{"formula": "V2PO4N", "sg": "Cc, #9", "xc": "r2SCAN+rVV10", "net magnetization [Bohr magnetons per atom]": 0.00}
{"formula": "DyAsTe", "sg": "Pnma, #62", "xc": "r2SCAN meta-GGA", "remark": "4f moments left out", "net magnetization [Bohr magnetons per atom]": 0.00}
{"formula": "CrRhTe", "sg": "F-43m, #216", "xc": "DFT (PBEsol)", "net magnetization [Bohr magnetons per atom]": 1.01}
{"formula": "KLaRu2O6", "sg": "R32", "xc": "r2SCAN meta-GGA", "net magnetization [Bohr magnetons per atom]": 0.40}
{"formula": "monoclinic ZnWO4", "xc": "r2SCAN meta-GGA", "net magnetization [Bohr magnetons per atom]": 0.00}
{"formula": "Hg3S2Cl2", "sg": "C222, #21", "xc": "r2SCAN meta-GGA", "net magnetization [Bohr magnetons per atom]": 0.00}
{"formula": "Lu2ZnO4", "sg": "Fd-3m, #227", "xc": "HSE06 hybrid DFT", "net magnetization [Bohr magnetons per atom]": 0.00}
{"formula": "perovskite CaHfS3", "xc": "r2SCAN+D3", "net magnetization [Bohr magnetons per atom]": 0.00}
{"formula": "Na2NiOsO6", "sg": "P2_1/c, #14", "xc": "r2SCAN+rVV10", "net magnetization [Bohr magnetons per atom]": 0.00}
{"formula": "HfPdGe", "sg": "F-43m, #216", "xc": "r2SCAN meta-GGA", "net magnetization [Bohr magnetons per atom]": 0.00}
{"formula": "Na2(OH)2·H2O", "sg": "Cm", "xc": "r2SCAN+D3", "net magnetization [Bohr magnetons per atom]": 0.00}
{"formula": "Ba3Si4B4O17", "sg": "P1, #1", "xc": "r2SCAN meta-GGA", "net magnetization [Bohr magnetons per atom]": 0.00}
{"formula": "Cs3TlF6", "sg": "P2_1/c, #14", "xc": "r2SCAN meta-GGA", "net magnetization [Bohr magnetons per atom]": 0.00}
{"formula": "KAg2PS4", "sg": "I-42m, #121", "xc": "r2SCAN meta-GGA", "net magnetization [Bohr magnetons per atom]": 0.00}
{"formula": "RbAgF5", "sg": "P21", "xc": "r2SCAN meta-GGA", "net magnetization [Bohr magnetons per atom]": 0.00}
{"formula": "Y2CoAlO6", "sg": "P2_1/c, #14", "xc": "DFT (PBE)", "net magnetization [Bohr magnetons per atom]": 0.00}